DFT results

* hafnium oxide (HfO2) (Pca21), O-site F adjacent to O-site F (F_O–F_O), charge -1, spin 1/2, on the O site with 3 Hf at a mean 2.10 Å and the O site with 4 Hf at a mean 2.18 Å, about C1 symmetry, nucleus: Hf with 5 O at 2.10 to 2.21 Å and 2 F at 2.12 to 2.20 Å, 3.44 Å from the atom with the most spin: DD-PBE0 on HSE06 geometries (remark: hardly checked against measurements for such a metal; this charge is never the stable one; the electron may be partly the host's own; the orbital term is left out, and may be large; the isotropic part lacks core polarization) ¹⁷⁷Hf isotropic hyperfine parameter a_iso 45.4 MHz, ¹⁷⁷Hf anisotropic hyperfine parameter b (A∥ = a + 2b) -4.59 MHz